Simulation summary

Task: estimate the DFT-r2SCAN result for Sr4V4O11 [Cmmm].
Answer: atomic volume 12.1 A^3/atom

Q: What does DFT-HSE06 give for Sr2SnSe4 [Ama2]?
A: The maximum phonon frequency ω_max at Γ (HSE06, no NAC) is 250 cm-1, the absolute Raman efficiency of the dominant line above 50 cm⁻¹ at the HSE06 level is 2500.1 10⁻⁹ per cm and steradian, the total Raman scattering efficiency above 50 cm⁻¹ (HSE06, LO modes excluded) is 5080.2 10⁻⁹ per cm and steradian, the area of the dominant Raman line normalised to that of the whole spectrum, from the HSE06 hybrid functional is 49 % and the position of the strongest Raman peak (HSE06) is 195 cm-1.